Calculated properties

Formula, Space group, Method, Result
Sc3AlO, #65, HSE06 hybrid DFT, density of states within about 0.2 eV of the Fermi level 0.403 states/eV per atom
Pb2CrSbO6, C2/m, HISS, theoretical band gap 3.6 eV
NbTaW, #74, HSE06 hybrid DFT, theoretical band gap 0.0 eV
Rh2CuGe, #123, PET-OMat-S (machine-learned potential), lowest optical phonon at the zone centre (negative if imaginary) 70.61 cm⁻¹